Simulation summary

monoclinic MnO4 (P2/m, #10) (ferromagnetic) was studied in TM, where its DOS near EF (about ±0.4 eV) equals 0.208 states/eV per atom, its spin polarization near the Fermi level equals 84.52 % and its highest spin magnetic moment among all atomic sites equals 2.342 μ_B. Within B1WC, CaReF6 (R-3) (-1.6% uniaxial strain along [0001]) (remark: doubtful: the cell may not be fully relaxed) is found to have an absorption edge at α = 10 μm⁻¹ of 7.612 eV, a reflectance at 589 nm of 3.217 %, a refractive index at a wavelength of 589 nm of 1.437, a refractive index at a wavelength of 193 nm of 1.582 and an extinction coefficient at 193 nm of 0.002. La6Sn3O2 (I4/mmm) (+1.6% biaxial strain in the (001) plane) was studied in MACE-MPA-0 (machine-learned potential), where its strain energy equals 4.431 meV per atom and its mean in-plane stress (negative in compression) equals 1.483 GPa. Within rSCAN, orthorhombic YAg3Al2 (Cmmm, #65) (remark: doubtful: it includes the strain energy of another functional's geometry) is found to have an E_form of -0.3 eV/atom.